First-principles data

Within HSE06, SrAg₂RhF₈ (P2/m, monoclinic) is found to have an electronic DOS in a window of about ±0.4 eV centered on the Fermi energy of 0.149 states/eV per atom, a spin polarisation near the Fermi level of -92.64 % and a largest on-site spin moment of 0.263 μ_B.

Hg on the Al site (Hg_Al) in Nb₄AlC₂P (P-6m2, hexagonal) (on 1 of 4 sublattice sites) was studied in r²SCAN, where its electronic DOS in a window of about ±0.4 eV centered on the Fermi energy equals 0.377 states/eV per atom.

Mg₄Pt₂PdZn (C2/m, monoclinic) was studied in HSE06, where its electronic DOS in a window of about ±0.4 eV centered on the Fermi energy equals 0.294 states/eV per atom.

Within PBEsol, a neutral Cu monovacancy (V_Cu) in barium cuprate (P3₁21, trigonal) (36 atoms per supercell) is found to have an electronic DOS in a window of about ±0.4 eV centered on the Fermi energy of 0.584 states/eV per atom.

P on the As site (P_As) in lautite (CuAsS) (Pnma, orthorhombic) (on 1 of 16 sublattice sites) was studied in HSE06, where its electronic DOS in a window of about ±0.4 eV centered on the Fermi energy equals 0.016 states/eV per atom.

Y₄PtZn₂Al (R-3m, rhombohedral) was studied in r²SCAN, where its electronic DOS in a window of about ±0.4 eV centered on the Fermi energy equals 0.513 states/eV per atom.

Within r2SCAN+rVV10, Fe on the W site (Fe_W) (6-fold site) in NbWS₃Te (Pmm2, orthorhombic) (12.5% Fe substitution) is found to have an electronic DOS in a window of about ±0.4 eV centered on the Fermi energy of 0.303 states/eV per atom.

Within r2SCAN+rVV10+SOC, HfZr₄TiN₆ (P3m1, trigonal) is found to have an electronic DOS in a window of about ±0.4 eV centered on the Fermi energy of 0.342 states/eV per atom.

Cu substituting for Mn (site 1 of 2) in Mn4CoNi15 (P4/mmm) (25% Cu) was studied in r2SCAN+rVV10, where its electronic DOS in a window of about ±0.4 eV centered on the Fermi energy equals 0.765 states/eV per atom, its spin polarisation near the Fermi level equals -53.29 %, its net spin magnetic moment per cell equals 22.79 μ_B and its largest on-site spin moment equals 3.633 μ_B.

Within BEEF-vdW, a neutral Ir-on-Co antisite (Ir_Co) in W₂IrCo (P4/mmm, tetragonal) (32 atoms per supercell) is found to have an electronic DOS in a window of about ±0.4 eV centered on the Fermi energy of 0.608 states/eV per atom.

Within LDA, HfZr₃CN₃ (P4mm, tetragonal) is found to have an electronic DOS in a window of about ±0.4 eV centered on the Fermi energy of 0.298 states/eV per atom.

Co substituting for Cu in Nb4Cu3 (Cmmm) (1 in 12) was studied in vdW-DF3-opt2, where its electronic DOS in a window of about ±0.4 eV centered on the Fermi energy equals 0.937 states/eV per atom.

Pt on the Ni site (Pt_Ni) (site 4 of 5) in Ru₂Co₃Ni₅ (P3m1, trigonal) (6.67% Pt substitution) was studied in PBEsol, where its electronic DOS in a window of about ±0.4 eV centered on the Fermi energy equals 1.273 states/eV per atom, its spin polarisation near the Fermi level equals -36.62 %, its net spin magnetic moment per cell equals 21.65 μ_B and its largest on-site spin moment equals 1.773 μ_B.

Nb₃Mo₁₃ (Pm-3m, cubic) was studied in vdW-DF2, where its electronic DOS in a window of about ±0.4 eV centered on the Fermi energy equals 0.546 states/eV per atom.

Within LDA, Ti3Ni (P63/mmc) is found to have an electronic DOS in a window of about ±0.4 eV centered on the Fermi energy of 1.470 states/eV per atom.

Within HSEsol, ZrPdSi (P31m, trigonal) is found to have an electronic DOS in a window of about ±0.4 eV centered on the Fermi energy of 0.342 states/eV per atom.